{"compound": "CrTiSiC₃", "space_group": "P3m1", "system": "using the WTiSiC₃ cell parameters", "method": "MS-PBEl", "density of states N(E) averaged over approximately E_F ± 0.2 eV [states/eV per atom]": 0.175, "spin polarization P close to the Fermi level [%]": 99.56, "maximum local spin moment [μB]": 2.150}
{"compound": "ZrTaSi", "space_group": "P6̄2m", "method": "r2SCAN", "density of states N(E) averaged over approximately E_F ± 0.2 eV [states/eV per atom]": 0.895}